Crystal & Symmetry & Case & Theory & Remark & ²⁹Si isotropic hyperfine coupling constant [MHz] & A$_{dip}$(²⁹Si) (A∥ = A$_{iso}$ + 2A_dip) [MHz] \\
\hline
zinc-blende SiGe & - & Si$_{\mathrm{i}}$ center, an ordered alloy, charge -1, spin 1/2, about C1 symmetry, nucleus: Si with 3 Ge at 2.34 to 2.56 Å and 1 Si at 2.46 Å, part of the defect, 2.55 Å from the atom with the most spin & r²SCAN on HSE06 geometries & the state is in doubt; probably depends on the cell's size; the isotropic part lacks core polarization & -33.1 & -19.1 \\
4H-SiC & - & W$_{\mathrm{Si}}$ center, 4H polytype, charge +1, spin 1/2, on the quasi-cubic site of Si, about Cs symmetry, nucleus: Si with 4 C at 1.88 to 1.89 Å, 3.18 Å from the atom with the most spin & DD-PBE0 on HSE06 geometries & the isotropic part lacks core polarization & -62.1 & -4.23 \\
diamond cubic Si & Fd$\bar{3}$m, No. 227 & Ta$_{\mathrm{i}}$ center, charge +2, spin 3/2, about Td symmetry, nucleus: Si with 4 Si at 2.34 to 2.44 Å and 1 Ta at 2.49 Å, 2.49 Å from the atom with the most spin, mean of 4 alike & r²SCAN on HSE06 geometries & sensitive to the k-mesh; the isotropic part lacks core polarization & 8.04 & -0.14 \\
α-quartz SiO$_{2}$ & - & Ga$_{\mathrm{Si}}$ center, charge +1, spin 1, about C1 symmetry, nucleus: Si with 4 O at 1.58 to 1.69 Å, 1.69 Å from the atom with the most spin, the lower in isotropic coupling's size of 2 such & DD-PBE0 on HSE06 geometries & HSE06, which gave the structure, may spread the hole too far; the isotropic part lacks core polarization & 15.1 & 0.40 \\
orthorhombic Si$_{2}$N$_{2}$O & Cmc2$_{1}$, No. 36 & V$_{\mathrm{O}}$–C$_{\mathrm{N}}$ complex, charge +2, spin 1/2, about C1 symmetry, nucleus: Si with 1 O at 1.62 Å, 2 N at 1.71 to 1.75 Å and 1 C at 1.80 Å, 1.8 Å from the atom with the most spin & DD-PBE0 on HSE06 geometries & the isotropic part lacks core polarization & 40.0 & -1.23 \\
beta-Si$_{3}$N$_{4}$ & - & Ta$_{\mathrm{i}}$ center, charge 0, spin 1/2, about S6 symmetry, nucleus: Si with 4 N at 1.73 to 1.74 Å, 5.76 Å from the atom with the most spin, mean of 6 alike & HSE06 & the isotropic part lacks core polarization & 0.60 & -0.09 \\
wurtzite AlN & P6$_{3}$mc, No. 186 & Si$_{\mathrm{N}}$ center, charge +1, spin 1, about Cs symmetry, nucleus: Si with 4 Al at 2.26 to 2.41 Å, part of the defect and with the most spin & PBEsol on HSE06 geometries & the isotropic part lacks core polarization & -40.9 & 34.0 \\